Computed values

At the PET-OMAD-S (machine-learned potential) level, ScHfGa4 in F-43m shows a longitudinal sound speed in the polycrystalline material of 4.709 km/s, an aggregate shear-wave velocity VS of 2.818 km/s and a Debye temperature from elastic constants of 363.6 K. At the DFT-r2SCAN level, Ag2 Cr1 Pt9 in #123 (remark: doubtful) shows an E_form of -0.1 eV per atom. According to DFT-PBEsol, Ag2 Se2 Si1 Te2 Zn1 in #5 (remark: doubtful: the gap is so narrow that the bands may be inverted) has a hole effective mass (harmonic mean over directions) of 0.351 mₑ. According to DFT (LDA), Co3 Ni2 Pt1 W2 in #25 has a density of states N(E) averaged over approximately EF ± 0.2 eV of 0.796 states/eV per atom. According to DFT-PBEsol, Fe6 Ge3 Si1 W2 in #107 (biaxially strained by -2.4% in the (001) plane) has a density of states N(E) averaged over approximately EF ± 0.4 eV of 0.708 states/eV per atom, a strain-induced change in total energy of 18.46 meV per atom and a mean in-plane stress σ∥ (positive = tensile) of -10.31 GPa. At the SCAN level, Ba1 Cr1 O6 P1 in #149 (at the lattice parameters of BaMoPO₆) shows a calculated electronic band gap of 0.5 eV. According to HLE17, Be1 Pb1 Se4 Zn2 in #156 has a CBM effective mass of 1.10 mₑ. According to DFT-HSE06, Fe5WSi4 in P4/mmm (remark: without LO-TO splitting) has an ω_max(Γ) of 525 cm^-1.